[DD-PBE0 on HSE06 geometries] cubic BN (F-43m), vacant B site, charge 0, spin 3/2, about Td symmetry, nucleus: B with 4 N at 1.52 to 1.58 Å, 1.52 Å from the atom with the most spin, mean of 12 alike (remark: the sign means little, as η is near 1): quadrupole coupling eQVzz/h of ¹¹B = -0.31 MHz
[HSE] quartz (SiO2) (P3_221), B substituting for Si, charge 0, spin 1/2, about C1 symmetry, nucleus: B with 3 O at 1.37 Å, part of the defect, 2.39 Å from the atom with the most spin: quadrupole coupling eQVzz/h of ¹¹B = 3.37 MHz, field-gradient asymmetry η = 0.08, net spin on the atom (in its Voronoi cell) = -0.002 electrons, net p spin on the atom (in its PAW sphere) = -0.001 electrons